Simulation summary

* V_Si near the SiO₂/4H-SiC(11-20) interface, 0.7 Å into 4H-SiC from interface 1, site bonded to 3 C + 1 O: HSE06 hybrid DFT (remark: one site in one model; one charge is only metastable; not converged with the cell's size; this method missed its lab check) ε(-3/-4) − E_VBM, 4H-SiC 4.24 eV, thermodynamic charge-transition level ε(-3/-4) below the conduction-band minimum of 4H-SiC -1.10 eV, (-3/-4) charge transition level above the VBM of amorphous SiO₂ 6.64 eV, separation between the amorphous SiO₂ conduction-band edge and the -3/-4 trap level, E_C − E_t 0.83 eV